Computed values

Calculations on Pd2PtTe4 (palladium platinum telluride) in C2/m with r²SCAN yield a palladium electric field gradient (Vzz) of 1.76 ×10²¹ V/m², a η of the EFG at Pd of 0.46, a magnitude of the Pd quadrupole coupling constant of 28.1 MHz and a highest nuclear quadrupole resonance frequency of palladium of 8.13 MHz.

With r²SCAN, we obtain for YPd2Ga5 intermetallic in Immm an yttrium electric field gradient (Vzz) of 7.20 ×10²¹ V/m², a η of the EFG at Y of 0.02, a palladium electric field gradient (Vzz) of -1.88 ×10²¹ V/m², a η of the EFG at Pd of 0.61, a magnitude of the Pd quadrupole coupling constant of 30.0 MHz and a highest nuclear quadrupole resonance frequency of palladium of 8.47 MHz.